Calculated properties

Nb2Pt3 (Immm, #71) by r²SCAN+SOC (remark: doubtful: it includes the strain energy of another functional's geometry) -> formation enthalpy -0.7 eV atom⁻¹
half-Heusler HfPtPb(110) surface (F-43m, #216), 4.5 Å film by HISS (remark: doubtful: it includes the strain energy of another functional's geometry) -> surface energy σ 1.6 J/m²
MgPd5Al4(101) surface (P4/mmm, #123), 8.9 Å film by HSE06 -> density of electronic states g(E) within roughly 0.2 eV on either side of the Fermi level 0.301 states/eV per atom
Ba2RuInO6 (Fm-3m, #225) by PBEsol+DMFT (remark: not the ground state) -> maximum long-time d-shell magnetic moment in the paramagnetic phase 2.394 μB, maximum instantaneous local moment of a d shell 2.703 μB
PtNi2B (Cmcm, #63) by MS0 -> density of electronic states g(E) within roughly 0.2 eV on either side of the Fermi level 0.562 states/eV per atom
YCu4Ga (Cmmm, #65) by r2SCAN -> density of electronic states g(E) within roughly 0.4 eV on either side of the Fermi level 0.457 states/eV per atom
SnGe5Te6 (Pm, #6), carbon at the germanium position (site 3 of 3), 1 in 10 by PBEsol -> substitutional energy 4.2 eV
Rb2Cd2OSeS (P-1, #2) by r2SCAN -> me* 0.25 m_e
K2Cd2STeSe (Cm, #8) by OFR2 -> me* 0.22 m_e
Pb3CdSn2Te6 (Pm, #6), neutral tellurium vacancy (next to 2 Cd, 2 Pb and 2 Sn), 24-atom cell, from the pure elements by PET-MAD-S 1.6 (machine-learned potential) -> formation energy 2.1 eV
MgCu2SiSSe3 (Cm, #8), chlorine at the sulfur position, 1 in 4 by MVS -> M_tot per cell 1 μB, largest local spin magnetic moment μ_spin 0.268 μB
Hf4GePN2(11-20) surface (P-6m2, #187), 4.9 Å film by r2SCAN -> density of electronic states g(E) within roughly 0.2 eV on either side of the Fermi level 0.336 states/eV per atom